DFT results

| Formula | Symmetry | System | Theory | Remark | Activation energy for net-transport (non-tracer) diffusion of whole formula units along the a axis at 300 °C [eV] | log10[Df.u. (cm² s⁻¹)] for net mass transport, not tracer diffusion, at 100 °C, ∥ a | log10[Df.u. (cm² s⁻¹)] for net mass transport, not tracer diffusion, at 300 °C, ∥ a | log10[Df.u. (cm² s⁻¹)] for net mass transport, not tracer diffusion, at 400 °C, ∥ a |
|---|---|---|---|---|---|---|---|---|
| CaSi | Cmcm | Ca-rich by 0.2 at.% | RPBE + transition-state theory with r2SCAN vibrations | the same calculation in r2SCAN missed its lab check on diffusion in compounds; a lower path may exist | 3.49 | -45.2 | -29.6 | -25.0 |